Simulation summary

r2SCAN+rVV10 run on monoclinic Ta2SiO7 in P21 finished: ΔE_f = -3.08 eV atom⁻¹
DFT (r2SCAN) run on orthorhombic Zn2PtSc in Pmmn, (1 0 0) surface finished: vacuum work function = 4.30 eV
DFT (r2SCAN) run on hexagonal Ti5Si3C in P63/mcm finished: theoretical density = 4.50 g/cm³, E_compound − E_competing phases = -9 meV per atom, cohesive energy E_c = 5.88 eV atom⁻¹, total DOS at the Fermi energy = 0.57 per eV per atom
r2SCAN+rVV10 run on trigonal Zr2ThSe3S3 in P31m finished: theoretical density = 5.33 g/cm³, E_compound − E_competing phases = 102 meV per atom, cohesive energy E_c = 5.71 eV atom⁻¹
r2SCAN+U run on orthorhombic V2AgO5 in Pmmn finished: ΔE_f = -2.01 eV atom⁻¹
r2SCAN+rVV10 run on monoclinic RuBiLaO5 in C2/m finished: largest site-resolved magnetic moment = 0.78 μB, net magnetization = 0.00 T, FM stabilisation energy against the most favourable competing order = -133 meV per magnetic atom
DFT (r2SCAN) run on monoclinic Cu5Fe3 in C2/m finished: theoretical density = 8.67 g/cm³, E_compound − E_competing phases = 21 meV per atom, cohesive energy E_c = 4.16 eV atom⁻¹, total DOS at the Fermi energy = 0.43 per eV per atom
r2SCAN+U run on monoclinic CrMgCuLiO4 in Cm finished: stabilisation energy of spiral magnetic order with respect to the lowest-energy collinear order = 0.0 meV per magnetic atom, twist rate of the spin spiral = 0 ° per nm, angle away from parallel or antiparallel alignment for the spiral's nearest rotating spins = 0.00 °
r2SCAN+rVV10 run on Hf2Te5 in C2/m finished: atomic volume = 31.5 Å^3/atom
DFT (r2SCAN) run on monoclinic Mo3GaN5 in Cm finished: theoretical density = 7.61 g/cm³, E_compound − E_competing phases = 83 meV per atom, cohesive energy E_c = 5.35 eV atom⁻¹, total DOS at the Fermi energy = 0.08 per eV per atom
DFT (r2SCAN) run on ZrMn4Si2 in P42/mnm, (001) surface finished: surface energy per unit area = 2.08 J/m²
r2SCAN+rVV10 run on trigonal In5ScS4 in P-3 finished: ΔE_f = -0.85 eV atom⁻¹
r2SCAN+U+V run on triclinic CuFeO3H2F in P1, element: Fe finished: average linear-response Hubbard U (r2SCAN) = 5.09 eV, r2SCAN linear-response inter-site V averaged over the ligands = 0.81 eV
DFT (PBEsol) run on orthorhombic Sn2InV9 in Cmcm finished: theoretical density = 7.53 g/cm³, E_compound − E_competing phases = 32 meV per atom, total DOS at the Fermi energy = 1.05 per eV per atom
r2SCAN+rVV10 run on orthorhombic Ga2TeF4 in Pmma finished: atomic volume = 16.8 Å^3/atom
r2SCAN+U run on orthorhombic RhCrZnO4 in Imma finished: theoretical density = 6.33 g/cm³
r2SCAN+U run on FeF3 in P6322 finished: theoretical direct gap E_g^dir = 4.02 eV
DFT (r2SCAN) run on Nb2Cu2B in C2/m finished: magnetic moment per atom = 0.00 μB per atom
r2SCAN+rVV10 run on tetragonal Bi3FeCa8ON2 in P4/mmm (remark: the magnetic order is undecided) finished: largest site-resolved magnetic moment = 2.76 μB, net magnetization = 0.00 T, abs((N_↑ − N_↓)/(N_↑ + N_↓)) at E_F = 0.00 %, FM stabilisation energy against the most favourable competing order = 0.0 meV per magnetic atom
r2SCAN+rVV10 run on Sc4As2S3 in P-1 finished: ΔE_f = -1.91 eV atom⁻¹
r2SCAN+rVV10 run on tetragonal CuBaLiGeSe4 in I-4, (1 0 0) surface finished: VBM depth below vacuum = 4.82 eV
PBEsol+DMFT at 600 K with a fixed double counting run on cubic AlRuMnTi in F-43m, double counting: fixed, bands: pbesol, kelvin: 600 finished: proportion of states on the magnetic ions at the poorer edge of the DMFT band gap, defined as 0 if the gap is absent or set by a broad band = 0.00 %
r2SCAN+rVV10 run on triclinic Cs8CrO5N9F in P1, (-1 1 1) surface, spin-unpolarized (remark: perhaps lowered by a distortion) finished: surface energy per unit area = 0.24 J/m²
DFT (r2SCAN) run on monoclinic SnPO3Cl3 in C2/m finished: ΔE_f = -1.68 eV atom⁻¹
DFT (r2SCAN) run on monoclinic GaYO3 in C2/c finished: ΔE_f = -2.98 eV atom⁻¹
DFT (r2SCAN) run on trigonal Sc2Mn2Lu2Tl3NaS10 in P3m1 finished: rigidity modulus = 29 GPa, elastic modulus = 74 GPa
DFT (r2SCAN) run on tetragonal Nb4RuLaBa2O15 in P4/mbm finished: magnetic moment per atom = 0.00 μB per atom
r2SCAN+rVV10 run on TiRu2O7 in C2/c finished: atomic volume = 10.4 Å^3/atom
DFT (r2SCAN) run on cubic AlPtHfLi in F-43m, (1 1 0) surface finished: vacuum work function = 3.38 eV
DFT (r2SCAN) run on rhombohedral TiKO2 in R-3m finished: atomic volume = 12.6 Å^3/atom
hybrid DFT (HSE06) run on monoclinic Cu3GeO4 in C2/m (remark: the magnetic order is undecided) finished: magnetic moment per atom = 0.12 μB per atom
DFT (r2SCAN) run on rhombohedral AlCoMgGeO6 in R-3 finished: rigidity modulus = 134 GPa, elastic modulus = 337 GPa